* monoclinic Na(H3PO4)(HSO4) (space group P2_1): r2SCAN+rVV10 formation energy per atom -1.65 eV per atom